We ran ωB97M-V//ωB97X-D3(BJ) on the gas-phase dissociation InCl(NEt2)⁻ → InCl + NEt2⁻ (remark: not checked against measurements) and found that its dissociation energy at 0 K is 2.35 eV. When nitrogen substituting for oxygen in amorphous InGaZnO₄ with a low density of 5.24 g/cm³ (charge +1, as N bonded to an O, with O bonded to Ga at 2.06 Å, In at 2.14 Å, and N bonded to Zn at 1.96 Å, Zn at 2.02 Å, In at 2.20 Å) is calculated with r²SCAN (remark: a learned potential made the glass), the O-N bond length is 1.543 Å, the highest harmonic wavenumber of the defect's atoms, with the host held is 714 cm-1, the Bader charge of that O is -0.90 e and the Bader charge of that N is -0.82 e. We ran harmonic transition-state theory on optB88-vdW//rev-vdW-DF2 on the reaction Mo((CH3)3CNH)(NH2)* → Mo((CH3)3CN)(NH2)* + H* on Mo/N-terminated β-Mo2N(001) (remark: the same calculation in rev-vdW-DF2 missed its lab check on barriers; the program warned about an electronic state; the barrier may be too low, as DFT didn't follow the whole path) and found that its log10 of the forward rate constant in s⁻¹ (200 °C) is 4.2, its log10 of the forward rate constant in s⁻¹ (300 °C) is 5.9, its log10 of the forward rate constant in s⁻¹ (400 °C) is 7.0 and its log10 of the backward rate constant in s⁻¹ (300 °C, per site at unit coverages) is 0.2. We ran transition-state theory on optB88-vdW//r2SCAN+rVV10 on the reaction Hf(NEtMe)4 → Hf(NEtMe)3* + NEtMe* (Hf(NEtMe)4 = tetrakis(ethylmethylamido)hafnium) at a full inhibitor layer of acetylacetone (enol) (bound by Hacac → C5H7O2* + ½ H2; 2.7 per nm²) on clean (111) surface of copper (in-plane cell area 1.48 nm², pressure of the gas 10 Pa) (remark: not checked against measurements; a product has no bond to the surface, and might desorb; from a constrained structure, not a true saddle; includes a rearrangement of the surface; the inhibitors move aside, over an unknown barrier; the top may be a constrained point on the way into the layer; with estimated vibrations) and found that its log10 of the reverse rate constant in s⁻¹ (250 °C) is -2.0. When the reaction O-H* + MoCl5 → O-MoCl4* + HCl at a full inhibitor layer of butanoic acid (bound by nPrCOOH + OH* → C4H7O2* + H2O; 4.5 per nm²) on a-Al₂O₃ (7.2 OH/nm²) (lateral cell area: 1.11 nm²) is calculated with optB88-vdW//r2SCAN+rVV10 (remark: not checked against measurements; from a constrained structure, not a true saddle; one patch of a glass that a learned potential made; the slab has a lower form), the transition-state energy (relative to the separated reactants) is 3.20 eV, the activation barrier (from the adsorbed state) is 3.95 eV and the shift of the transition-state energy by the inhibitor (inhibited less uninhibited surface, each at its best site) is 4.43 eV. We ran LAK on r2SCAN geometries on an In atom (bonded to 5 O; to 6 O without the defect; 2.74 Å from the defect) at interstitial H (charge -1; as a hydroxyl; nearest metals Ga at 2.4 Å, In at 2.6 Å, In at 2.7 Å, Ga at 2.8 Å and Ga at 2.9 Å) in amorphous indium gallium oxide with an atomic In:Ga ratio of 1:1 (remark: such values missed their lab check, which had only other elements; a learned potential made the glass; the structure isn't a minimum in HSE06; metals trap two of the electrons, and in HSE06 such forms are almost never as stable as charge +1; includes a lasting rearrangement of the glass) and found that its quadrupole coupling C_Q of ¹¹⁵In is -299 MHz. We ran LDA on monoclinic HfO₂, space group P21/c, with Sn substituted on 6.25% of the cation sublattice (in-plane lattice fixed to the polar phase's (001) plane at +2% biaxial strain, most stable orientation of this phase, one Hf₃₀Sn₂O₆₄ special quasirandom structure) (remark: not checked against measurements) and found that its calculated band gap (counting any defect levels) is 3.61 eV. When an oxygen vacancy (V_O) in alpha-quartz germanium oxide (space group #152) (charge +1, spin 1/2, about C1 symmetry, nucleus: O with 2 Ge at 1.74 to 1.76 Å, 1.76 Å from the atom with the most spin) is calculated with r2SCAN on HSE06 geometries (remark: this charge is never the stable one), the quadrupole coupling eQVzz/h of ¹⁷O is -7.50 MHz and the net spin on the atom (in its Voronoi cell) is 0.076 electrons.